Computed values

| Crystal | Theory | Remark | Result |
|---|---|---|---|
| H_ad–Ru_W complex, free-standing 2H-phase WSe$_{2}$ single layer | r2SCAN+rVV10 | the same atoms are lower as another defect; a lower bound, as the guest's own compounds aren't counted; not checked against measurements | formation energy when neutral (W-rich, with Ru from hcp Ru and H from H2 gas) 2.63 eV; formation energy when neutral (Se-rich, with Ru from hcp Ru and H from H2 gas) 1.00 eV |
| Te_S + V_S (same atomic plane) in a free-standing 2H-WS$_{2}$ ML | rev-vdW-DF2 | a lower bound, as the guest's own compounds aren't counted; not checked against measurements | formation energy when neutral (W-rich, with Te from solid Te) 1.74 eV; formation energy when neutral (S-rich, with Te from solid Te) 4.23 eV |